Computed values

r2SCAN+rVV10 with HSE06 band edges + a hydrogenic model with r2SCAN's band mass run on ZB indium arsenide, Zn at an interstitial site (Zn_i), best-case growth conditions for incorporation, μ_Zn = 0 eV with the elemental standard state as zero (remark: a lower state may be missing; not checked against measurements) finished: formation energy at the VBM for charge state +1 = 0.71 eV, formation energy at the VBM for charge state 0 = 1.13 eV
HSE06-D3(BJ)//r2SCAN+rVV10 run on dried amorphous SiO2, with strained, exposed Si and 1.4 free OH per nm², reaction O-H* + SiMe3(NMe2) → O-SiMe3* + HNMe2 (first ligand exchange), lateral cell area of 1.45 nm² (remark: r2SCAN+rVV10 missed its lab check on barriers; one patch of a glass that a learned potential made) finished: transition state energy with respect to the isolated reactants = -0.46 eV, reverse reaction barrier relative to the adsorbed product state = 1.14 eV
DFT (r2SCAN) run on wurtzite GaN (P63mc), B on Ga's site next to a vacancy of Ga, net spin 3 μB at charge 0 and 2 μB at charge -1, in a metastable form at charge -1 (remark: the spin is unsure; this method missed its lab check) finished: (1-/0) CTL above the VBM = 1.00 eV, (1-/0) CTL below the CBM = 1.36 eV
r2SCAN-D4//ωB97X-D3(BJ) run on gaseous SbH2(vinyl), name: dihydrido(vinyl)antimony (remark: not checked against measurements; the ion is at best metastable) finished: adiabatic EA = -0.32 eV, vertical detachment energy of the anion = 0.68 eV
PBE0-D3(BJ) run on gaseous [Be(OEt)2]2 finished: permanent electric dipole moment = 0.32 D, HOMO level = -7.30 eV, calculated HOMO-LUMO separation = 7.04 eV, zero-point energy (ZPE) = 762.0 kJ mol⁻¹, S°_298 = 584 J/(mol K), harmonic vibrational frequency of the most intense IR band = 1276 1/cm
PBE0-D3(BJ)//ωB97X-D3(BJ) run on gas-phase dissociative electron attachment e⁻ + Ta(O)H(OiPr)2 → TaH(OiPr)2 + O⁻ (remark: not checked against measurements; a ground state's spin is unsure) finished: thermochemical threshold at 0 K = 6.86 eV
DFT (r2SCAN) run on amorphous indium gallium zinc oxide with an atomic ratio of In:Ga:Zn = 1:3:2, H atom (neighbours Ga at 1.56 Å (which has 3 O), Zn at 1.93 Å (3 O); nearest O at 2.52 and 2.70 Å) at an O vacancy holding two H (charge +2; as one H on metal and a hydroxyl; the missing O was bonded to 1 In, 1 Ga and 2 Zn; nearest metals Ga at 1.7 Å, Zn at 2.1 Å, Zn at 2.3 Å, In at 2.8 Å and Ga at 3.5 Å) (remark: such values missed their lab check, which had only other elements; a learned potential made the glass) finished: quadrupolar coupling C_Q(²H) = 0.085 MHz, asymmetry η_Q of the quadrupole coupling tensor = 0.13
DFT (r2SCAN) run on CsCl-type NiAl Σ3 (55-1)/(117)[1-10] asymmetric tilt grain boundary (remark: a lower structure may exist) finished: maximum interstitial hole radius (hole center to nearest nucleus) = 2.03 angstrom
r2SCAN on r2SCAN+rVV10 geometries run on Ru(0001), with a quarter layer of O in hcp hollows (2×2), surface Ru atom (bonded to H, O and 9 Ru, and to B of the adsorbate; 1.0 Å below the adsorbate-free surface's top heavy atom; one of 2 alike) beside reacted B2H6 (split into B2H5 (on Ru) and H (on Ru)), coverage 0.99 per nm² (remark: other products may be lower) finished: ground-state Bader charge of Ru = 0.27 e, Q_Bader of Ru (final state, incl. core-hole charge) = -0.05 e
transition-state theory on rev-vdW-DF2 on r2SCAN+rVV10 geometries run on Si36N22C28H54 model of a-SiCN:H at 39 at% H, one CO2 molecule (remark: not checked against measurements; the glass is a bond-switching model; may hold only below about 10^4 Pa; for the intact gas, which may also react with the glass; uncertain by an order of magnitude or more; a real film may be far more permeable; in some cells the top is approximate, as no saddle converged) finished: log10 permeability in mol/(m s Pa) at 25 °C (dilute-gas limit, median of 5 cells) = -21.5
RPBE//rev-vdW-DF2 run on Mo–ligand bond scission on Mo(111) (Mo(N(CH3)2)2* → Mo(N(CH3)2)* + N(CH3)2*) finished: activation barrier relative to the adsorbed reactant = 0.41 eV
RPBE run on silver at the coincidence-site-lattice interface between copper (111) and tantalum-terminated rock-salt TaN(111), 0.72 nm² of interface per solute atom, surface cell ratio 13:9, relative rotation 13.9°, residual TaN strain -2.3% / -2.3% (remark: the same calculation in r2SCAN missed its lab check; an idealized interface, with no sites tried inside the TaN; the partner has distorted; the conductor would break within itself first) finished: Δ(2γ_int) per solute atom in the Rice-Wang model, solute on the TaN fracture surface (negative = embrittling) = -0.83 eV
HSE06 (relaxed in HSE06) run on an interstitial O2 molecule in amorphous InGaZnO4 of low density (4.75 g/cm³), at a site beside a void where it rests at charge 0 as a triplet O2 molecule, with O bonded to no metal, and O bonded to no metal, Fermi level at the conduction band minimum, against O2 gas (remark: a learned potential made the glass; not checked against measurements, and a related check on crystals missed; without dispersion; one site in one model) finished: formation energy at charge -1 = -0.06 eV, formation energy at charge -2 = 0.10 eV
DFT (r2SCAN) run on tetragonal (P42/nmc) ZrO2 with Al on 12.5% of the cation sites and Mo on 6.25% of the cation sites, stress-free, one quasi-random Zr26Al4Mo2O64 cell (remark: not checked against measurements; the tetragonal cell is distorted, and is tetragonal only on average) finished: average high-frequency dielectric constant ε_∞ = 4.97
hybrid DFT (HSE06) run on m-hafnium oxide, Ir at an interstitial site (Ir_i), spin state with total moment 1 μB for defect charge 0 and 0 μB for defect charge -1, metastable form of the defect at charge -1 (remark: one charge is never the lowest (negative U); the host also self-traps holes; such energies were too low in their lab check) finished: vertical photoluminescence energy for hole capture at charge -1 = 2.72 eV, vertical optical transition energy for hole ionization at q = 0 = 5.37 eV
r2SCAN + dilute-defect thermodynamics run on Al5Mo (R-3c), vacant Al site (VAl), Wyckoff mult. 12, site symm. 3. (remark: this method missed its lab check on diffusion in compounds) finished: apparent defect formation energy at 300 °C, stoichiometric composition = 1.14 eV, apparent defect formation energy at 300 °C, 0.2 at.% excess Al = 1.29 eV, apparent defect formation energy at 300 °C, 0.2 at.% excess Mo = 0.74 eV
DFT (r2SCAN) run on amorphous In-Ga-Zn oxide (In:Ga:Zn = 1:2:1), O atom (bonded to 1 In and 2 Ga; 2.92 Å from the defect) at an O vacancy (charge +2; the missing O was bonded to 1 In and 2 Ga; nearest metals Ga at 2.1 Å, In at 2.4 Å, Ga at 2.5 Å, Ga at 3.2 Å and Ga at 3.4 Å) (remark: not checked against measurements; a learned potential made the glass; without the cell's charged background, about 0.2 eV higher per unit of positive charge; with the core hole its sign may differ) finished: O 1s XPS binding energy shift (initial-state approximation) referenced to the mean of all O sites in the defect-free film = 0.11 eV, initial-state O 1s core-level shift (CLS) from the same atom's binding energy in the pristine structure = 0.14 eV
PBE0-D3(BJ)/SMD//B3LYP-D4 run on aqueous cleavage of the Hf-O bond of Hf(OH)3-OY(OH)2(H2O) (a cluster model of doped or mixed HfO2) by HF2⁻, explicit solvation by 3 further H2O, 1 mol dm⁻³ etchant, mechanism in which the metal first coordinates the new ligand (remark: this method missed its lab check; rough, as its top isn't a saddle; the metal has fewer neighbors than in many solids, so may react far more easily than its film; the metal may hold too few waters; ωB97M-V's barriers on metals are below measured ones; forms with a further bridge, which can be much lower, were left out) finished: ΔG‡ at 25 °C (maximum rise in G from the reactants or any prior minimum) = 41.9 kJ mol⁻¹, common logarithm of the transition-state theory (TST) rate per bond per second in 1 molar etchant at 25 °C = 5.5
hybrid DFT (HSE06) run on adjacent In_B + H_ads pair in freestanding 1L h-BN (remark: depends on the cell's size; a lower bound, as the guest's own compounds aren't counted; not checked against measurements) finished: formation energy when neutral (B-rich, with In from solid In and H from H2 gas) = 5.56 eV, formation energy when neutral (N-rich, with In from solid In and H from H2 gas) = 2.90 eV
DD-r2SCAN run on diamond cubic Si (Fd-3m), interstitial N, net spin 1 μB at charge 0 and 0 μB at charge -1, in a metastable form at charge 0 finished: (1-/0) CTL above the VBM = 0.35 eV, (1-/0) CTL below the CBM = 0.79 eV
PBEsol on r2SCAN geometries run on nickel monosilicide (NiSi) (Pnma), Ag on the Si site (AgSi) (remark: not checked against measurements) finished: dissolution energy of Ag with elemental bulk Ag and Si as reference states = 1.98 eV
r2SCAN ΔSCF on r2SCAN+rVV10 geometries run on clean β-Ga2O3(010) slab, surface Ga atom (bonded to 3 O, and to Cl of the adsorbate; 0.1 Å above the adsorbate-free surface's top heavy atom; one of 2 alike) beside the adsorbed product of the step HfCl4 → HfCl3* + Cl*, adsorption density 0.73 nm⁻² (remark: its lab check passed, but had no case like this; the surface is metastable, as it has a lower form; its calibration, in a metal, may not carry over; the product may have lower forms) finished: Ga 2p3/2 core ionization energy (relative to the vacuum level of the surface with no adsorbate, calibrated using one experimental peak) = 1123.28 eV
transition-state theory on r2SCAN+rVV10 run on a-WO3 with 4.1 OH/nm² (W native oxide model), reaction O-H* + MoO2Cl2 → O-MoO2Cl* + HCl at a full inhibitor layer of acetic acid (bound by AcOH + OH* → C2H3O2* + H2O; 3.4 per nm²), supercell area 1.46 nm², p_gas = 10 Pa (remark: not checked against measurements; an unconfirmed saddle; one patch of a glass that a learned potential made; with estimated vibrations) finished: log10 of the net rate per site in s⁻¹ at 250 °C, ignoring competing reactions = -6.2, log10 of the net rate per site in s⁻¹ at 400 °C, ignoring competing reactions = -5.0, log10 of the net rate per site in s⁻¹ at 550 °C, ignoring competing reactions = -4.2
HSE06-D3(BJ)//r2SCAN+rVV10 run on β-ZrF4 (100) facet, reaction Zr* + 4 F* + 2 C2H6(g) → Zr vacancy + ZrF2(C2H5)2(g) + 2 HF(g) at a top Zr atom (originally bonded to 6 F), A = 1.54 nm² per surface cell (remark: r2SCAN+rVV10 missed its lab check on which materials etch) finished: overall reaction energy per atom removed = 7.89 eV
ωB97X-D3(BJ) run on gaseous TeHPh⁻, doublet, anion of: hydrido(phenyl)tellurium (remark: the ion is at best metastable) finished: distance from the tellurium centre to a ligand hydrogen atom = 1.673 angstrom, distance from the tellurium centre to a ligand carbon atom = 2.476 angstrom, C–Te–H angle = 77 degrees
optB88-vdW//rev-vdW-DF2 run on the reaction HI* + Cl* → HCl* + I* on W(110) (remark: not checked against measurements) finished: ΔE of reaction with adsorbates at infinite separation = -0.05 eV
B2GP-PLYP-D3(BJ)//ωB97X-D3(BJ) run on electron-impact ion-pair formation from gas-phase AuCl2 giving AuCl⁺ and Cl⁻ (remark: not checked against measurements) finished: thermochemical threshold at 0 K = 9.33 eV
transition-state theory on r2SCAN-D4//PBE0-D3(BJ) run on gas-phase reaction MoCl6 + NH3 → MoCl5(NH2) + HCl (remark: not checked against measurements; the barrier from the reactants' complex may be much higher) finished: log10 of the effective first-order rate constant in s⁻¹ for 100 Pa of coreactant at 200 °C = -2.0, log10 of the effective first-order rate constant in s⁻¹ for 100 Pa of coreactant at 300 °C = -1.0, log10 of the effective first-order rate constant in s⁻¹ for 100 Pa of coreactant at 400 °C = -0.3
DFT (PBEsol) run on carbon (C) (Fd-3m), O on a lattice site (OC), q = +2 (remark: from a small supercell, whose images affect the defect strongly) finished: isotropic on-site force constant of O = 16.5 eV/Å²
r2SCAN+rVV10 run on AbA-BaB-AbA polytype of 3-layer MoS2, stacking listed bottom to top, anions in uppercase (remark: not checked against measurements) finished: contribution of layer 2 from the bottom to the conduction band minimum = 100 %, contribution of layer 3 from the bottom to the conduction band minimum = 0.00 %
ωB97M-V without VV10//ωB97X-D3(BJ) run on gaseous Ga(Me-amd), name: (N,N'-dimethylacetamidinato)gallium (remark: not checked against measurements) finished: rotationally averaged electronic polarisability in the static limit = 15.6 Å^3
DFT (r2SCAN) run on amorphous indium gallium zinc oxide with an atomic ratio of In:Ga:Zn = 1:1:4, O atom (bonded to 1 In and 3 Zn; 2.79 Å from the defect) at an O vacancy holding one H (charge -1; as H on metal; the missing O was bonded to 1 In, 1 Ga and 1 Zn; nearest metals Ga at 2.0 Å, In at 2.1 Å, Zn at 2.4 Å, In at 3.2 Å and Zn at 3.5 Å) (remark: not checked against measurements; a learned potential made the glass; it may ionize in a larger cell; metals trap two of the electrons, and in HSE06 such forms are almost never as stable as charge +1; without the cell's charged background, about 0.2 eV higher per unit of positive charge; with the core hole its sign may differ) finished: O 1s XPS binding energy shift (initial-state approximation) referenced to the mean of all O sites in the defect-free film = 0.18 eV, initial-state O 1s core-level shift (CLS) from the same atom's binding energy in the pristine structure = -0.06 eV